formula & case & method & remark & atomic s spin population ρ$_s$ in the PAW sphere [electrons] & α minus β p-electron population in the atom's PAW sphere [electrons] & d-orbital spin population in the atom's PAW sphere [electrons] \\
\hline
a-InGaZnO$_4$ & In atom (neighbours O at 1.98, 2.08, 2.10 and 2.10 Å; nearest metal Ga at 3.16 Å; 2.65 Å from the defect) at an O vacancy (charge +1; the missing O was bonded to 2 In and 2 Ga; nearest metals In at 2.0 Å, Ga at 2.1 Å, Ga at 2.3 Å, In at 2.6 Å and Zn at 2.9 Å) & LAK on r2SCAN geometries & a learned potential made the glass; it may ionize in a larger cell; this form is never the stable one in HSE06 & 0.005 & 0.000 & 0.001 \\
non-crystalline In–Ga–Zn oxide with [In]:[Ga]:[Zn] = 1:1:4 & Ga atom (neighbours O at 1.85, 1.86 and 1.88 Å; nearest metal Zn at 2.87 Å; 1.78 Å from the defect) with the most spin in its sphere at an O vacancy (charge +1; the missing O was bonded to 1 In, 1 Ga and 2 Zn; nearest metals Ga at 1.8 Å, Zn at 2.0 Å, In at 2.5 Å, Zn at 2.6 Å and Ga at 3.2 Å) & LAK on r2SCAN geometries & a learned potential made the glass; this form is never the stable one in HSE06 & 0.080 & 0.093 & 0.007 \\